At the r2SCAN+rVV10 level, an inhibitor layer of ethanol (bound by EtOH → C2H5O* + ½ H2) on bare cubic TaN(100), distorted (1.54 nm² cell, 0.6 molecules per nm²) (remark: its electronic state is in doubt) shows a mean O-Ta bond length to the surface of 1.93 Å, an average Bader partial charge of the largest surface-bound fragment of a molecule of -0.62 e and a change in the surface-normal dipole moment per cell compared with the uninhibited surface, positive if its positive end is on the vacuum side of 0.17 e Å.